Computed values

Q: What does MACE-MPA-0 (machine-learned potential) give for Zr4CoHg intermetallic [I422]?
A: The ΔHf is -0.08 eV/atom.